First-principles data

At the RPBE on r²SCAN geometries level, vacancy-mediated Co diffusion in NiAl (Pm-3m) (replacing nickel, with a nickel-site vacancy as its partner) (remark: not checked against measurements; an upper bound; activation energies built on it missed their lab check) shows a migration barrier (in all three dimensions) of 2.83 eV and a top of the highest hop in which the guest moves (above the lowest guest-vacancy pair) of 2.75 eV. At the PBEsol level, B diffusing interstitially in 4H-SiC (path: the lowest for long-range travel within one plane, charge +3) (remark: not checked against measurements) shows a migration barrier of 1.38 eV. According to PBEsol, Mo-vacancy-assisted migration of Mo-site vanadium in Mo (path: the lowest for long-range travel) has a migration barrier of 1.40 eV. According to RPBE on r²SCAN geometries, Na diffusing interstitially in MoSi2 (I4/mmm) (remark: not checked against measurements) has a migration barrier (within the (001) plane) of 1.92 eV and a migration barrier (in all three dimensions) of 2.99 eV. At the HSE06 level, K diffusing interstitially in hexagonal La2O3 (P-3m1) (path: the lowest for long-range travel within one plane, charge +1) (remark: not checked against measurements) shows a migration barrier of 1.09 eV, a migration volume (positive if pressure raises the barrier) of 21.8 Å³, a slope of the migration barrier with tensile biaxial strain in the (001) plane of 260 meV/%, a slope of the migration barrier with tensile strain under uniaxial stress along [100] (minimum over orientations) of -13 meV/% and a slope of the migration barrier with tensile strain under uniaxial stress along [100] (maximum over orientations) of 120 meV/%. At the PBEsol level, diffusion of the pair of substitutional S and a vacancy on Al sites along the Σ5 (210)[001] symmetric tilt grain boundary in L12 Al3Sc (remark: not checked against measurements) shows a migration barrier (along [001]) of 1.36 eV, a migration barrier (along [1-20]) of 1.52 eV, a migration barrier in the easiest direction minus the bulk's of 0.01 eV and a migration barrier in the easiest direction minus the bulk's, plus the segregation energy of -2.20 eV. According to PBEsol, diffusion of the Rh vacancy along the Σ5 (310)[001] symmetric tilt grain boundary in CsCl-type RhAl (remark: not checked against measurements) has a migration barrier (along [001]) of 1.88 eV, a migration barrier (along [1-30]) of 4.09 eV, a migration barrier in the easiest direction minus the bulk's of -1.69 eV and a migration barrier in the easiest direction minus the bulk's, plus the segregation energy of -1.95 eV. At the HSE06 level, H migration by the interstitial mechanism in diamond-cubic Ge (Fd-3m) (path: the lowest for long-range travel, charge -1) shows a migration barrier of 0.60 eV. At the optB86b-vdW on r²SCAN geometries level, Co diffusing interstitially in TaSi2 (P6222) (remark: not checked against measurements) shows a migration barrier (along [100]) of 2.62 eV, a migration barrier (in all three dimensions) of 2.73 eV and a solution energy at the highest saddle (against bulk Co) of 3.64 eV. At the RPBE level, zirconium–silicon divacancy in ZrSi (Cmcm) (remark: the same calculation in r2SCAN missed its lab check on diffusion in compounds; a lower path may exist) shows a migration barrier (along b) of 2.75 eV and an activation energy of diffusion, formation plus migration (along b, stoichiometric crystal at 300 °C) of 6.35 eV. At the PBEsol level, Zn migration by the interstitial mechanism in wurtzite AlN (P63mc) (path: the lowest for long-range travel within one plane, charge +2) (remark: not checked against measurements) shows a migration barrier of 0.75 eV. At the r2SCAN level, diffusion of the O vacancy along the (-101) twin boundary in monoclinic HfO2 (charge +2) (remark: not checked against measurements; no finite-size charge correction) shows a migration barrier (along [010]) of 1.71 eV, a migration barrier (along [-10-1]) of 1.29 eV and a migration barrier in the easiest direction minus the bulk's of 0.48 eV. According to HSE06, diffusion of the O vacancy along the Σ5 (210)[001] symmetric tilt grain boundary in rock-salt MgO (charge 0) (remark: not checked against measurements; not relaxed in its magnetic state) has a migration barrier (along [001]) of 2.95 eV, a migration barrier (along [1-20]) of 3.24 eV, a migration barrier in the easiest direction minus the bulk's of -1.80 eV and a migration barrier in the easiest direction minus the bulk's, plus the segregation energy of -2.36 eV. According to r2SCAN, the Ca vacancy on Ca-terminated C15 Al2Ca(311) (ideal cut, lowest-energy termination) (remark: this method missed its lab check on pure metals' adatoms; its lowest form is Al vacancy plus Al on Ca's site; a lower path may exist; this ideal face wouldn't be stable in equilibrium) has a migration barrier (along [0-11]) of 1.15 eV, an activation energy of diffusion, formation plus migration (along [0-11], stoichiometric crystal at 300 °C) of 2.01 eV and a migration barrier counted from the lowest metastable state on its path (along [0-11]) of 1.09 eV. According to RPBE on r²SCAN geometries, Ru migration by the vacancy mechanism in CoSi2 (Fm-3m) (on Co's site, paired with a vacancy of Co) (remark: not checked against measurements; an upper bound; activation energies built on it missed their lab check) has a migration barrier (in all three dimensions) of 2.10 eV and a top of the highest hop in which the guest moves (above the lowest guest-vacancy pair) of 2.10 eV. At the RPBE on r²SCAN geometries level, Al diffusing interstitially in VN (P-6m2) (remark: not checked against measurements) shows a migration barrier (in all three dimensions) of 2.29 eV and a solution energy at the highest saddle (against bulk Al) of 10.49 eV. According to r2SCAN, F diffusing interstitially in Ir (path: the lowest for long-range travel) has a migration barrier of 1.56 eV. At the r2SCAN level, vacancy-mediated Mn diffusion in Mo2N (I41/amd) (replacing molybdenum, with a molybdenum-site vacancy as its partner) (remark: not checked against measurements; the host's order may not be its lowest; the perfect host can distort, which makes this less sure; a lower path may be missing; activation energies built on it missed their lab check) shows a migration barrier (along [100]) of 2.65 eV, a upper bound on the migration barrier (in all three dimensions) of 2.66 eV and a top of the highest hop in which the guest moves (above the lowest guest-vacancy pair) of 0.57 eV. According to optB86b-vdW on r²SCAN geometries, vacancy-mediated Al diffusion in Ti2N (P42/mnm) (replacing titanium, with a titanium-site vacancy as its partner) (remark: not checked against measurements; activation energies built on it missed their lab check) has a migration barrier (in all three dimensions) of 2.28 eV and a top of the highest hop in which the guest moves (above the lowest guest-vacancy pair) of 0.85 eV. According to HSE06, Ti diffusing interstitially in GaN (path: the lowest for long-range travel within one plane, charge +2) (remark: a change of spin could lower the barrier; not checked against measurements) has a migration barrier of 2.12 eV and a migration volume (positive if pressure raises the barrier) of 6.8 Å³. According to PBEsol, the Hf adatom on HfAl(001) (CrB-type, Al/Hf-terminated) (ideal, unreconstructed surface) (remark: the same calculation in r2SCAN missed its lab check on pure metals' adatoms; its lowest form is Hf on Al's site plus Al adatom; a lower path may exist; this ideal face wouldn't be stable in equilibrium) has a migration barrier (across [100]) of 2.36 eV, a migration barrier counted from the lowest metastable state on its path (across [100]) of 1.92 eV and a saddle-point energy relative to the unreconstructed defect (across [100]) of 1.15 eV. At the r2SCAN level, the Ta adatom on the Si-terminated (211) surface of CuAl2-type Ta2Si (lowest-energy surface reconstruction found within the (1×1) cell) (remark: this method missed its lab check on pure metals' adatoms; may include the magnetism of the slab's underside; uses lower magnetic states in which it wasn't relaxed; this form of the face wouldn't be stable in equilibrium) shows a migration barrier (along [-111]) of 1.46 eV, an activation energy of diffusion, formation plus migration (along [-111], stoichiometric crystal at 300 °C) of 2.22 eV and a migration barrier counted from the lowest metastable state on its path (along [-111]) of 1.17 eV. According to r2SCAN, diffusion of the Si self-interstitial along the coincidence interface of Si-terminated CoSi2(111) with Ta-terminated WC-type TaN(0001) (matched at 7:12 surface cells, rotated by 10.9°, TaN strained by -2.2% and -2.2%) (remark: this method missed its lab check; an idealized interface; may depend on the cell's width) has a migration barrier (along [-101]) of 1.90 eV and a migration barrier (along [1-21]) of 1.90 eV. At the RPBE level, v_Zr in Zr3Al (Pm-3m) (remark: the same calculation in r2SCAN missed its lab check on diffusion in compounds) shows a migration barrier of 1.00 eV and an activation energy of diffusion, formation plus migration (stoichiometric crystal at 300 °C) of 2.96 eV.